First-principles data

r²SCAN run on Sc3Si5 on Si(111) finished: specific interfacial energy = 0.63 J m-2
r²SCAN run on Mo/ZnTe(110) interface finished: specific interfacial energy = 1.66 J m-2
r²SCAN run on HfSi on Ga2AsSb(110) finished: specific interfacial energy = 1.14 J m-2
r²SCAN run on CuTe/3C-SiC(110) interface finished: specific interfacial energy = 2.23 J m-2
r²SCAN run on ReB2/4H-SiC(0001) interface finished: specific interfacial energy = 2.18 J m-2
r²SCAN run on Ni3Ge on GaN(0001) finished: specific interfacial energy = 1.87 J m-2
r²SCAN run on ZrC/InGaP2(001) interface finished: specific interfacial energy = 0.08 J m-2
r²SCAN run on CoSi2/Si(111) interface, with interfacial Ba finished: specific interfacial energy = 0.70 J m-2